DFT results

(010) 180° domain wall in orthorhombic Pca21 HfO$_{2}$, with the tetragonal pattern kept and the polar layers in register, strained across the polar axis by 0% along a and -3% along b by r²SCAN+rVV10 -> average bond length of Hf in the domain interior 2.131 Å, mean Hf bond length at the domain wall 2.149 Å, ⟨d(Hf)⟩, saddle point of wall motion 2.215 Å